Computed values

Q: What does HSEsol give for stannite Cu2ZnSiS4 (I-42m)?
A: The formation energy is -0.72 eV/atom.

Task: estimate the r²SCAN result for AuMnTe₄ (P2/m).
Answer: formation energy -0.24 eV/atom